First-principles data

TiMo2SnS8 (space group C2/m), -0.8% biaxial strain in the (001) plane | r2SCAN meta-GGA | DOS within ~0.4 eV of E_F 0.470 states/eV per atom | E(ε) − E(0) 1.221 meV atom⁻¹ | average in-plane stress (σ_xx + σ_yy)/2 (tensile > 0) -1.013 GPa